Computed values

crystal, case, method, remark, result
bare ruthenium(0001), "reaction Ru(tmm)(CO)3 → C7H5O3Ru* + H* (by C-H scission; Ru(tmm)(CO)3 = tricarbonyl(trimethylenemethane)ruthenium) at a full inhibitor layer of butylphosphonic acid (bound by BuPO3H2 → PC4H10O3* + ½ H2; 5.7 per nm²), less one molecule per cell,, 1.57 nm² cell", optB88-vdW//r²SCAN+rVV10, not checked against measurements; the reference layer relaxed to a lower form, "ΔE, separated reactants → adsorbed products 1.00 eV"
"SiOCH, modeled as methylated amorphous SiO₂ with 2.8 Si-CH₃ and 1.4 OH per nm²", "reaction O-H* + MoO2Cl2 → O-MoO2Cl* + HCl at a full inhibitor layer of butylphosphonic acid (bound by BuPO3H2 + OH* → PC4H10O3* + H2O; 0.7 per nm²), 1.45 nm² cell", rev-vdW-DF2//r²SCAN+rVV10, not checked against measurements; one patch of a glass that a learned potential made; the separated products may be too high; the slab may have a lower form, overall energy change of reaction from isolated reactants to isolated products 0.53 eV
the reaction N2H4* → NH2NH* + H* on Mo(110) precovered with 10.7 O per nm², 1.12 nm² cell, rev-vdW-DF2, not checked against measurements; the layer rearranges into a lower form than its reference; the layer has a lower arrangement that the search missed, reaction energy with each species adsorbed separately -0.78 eV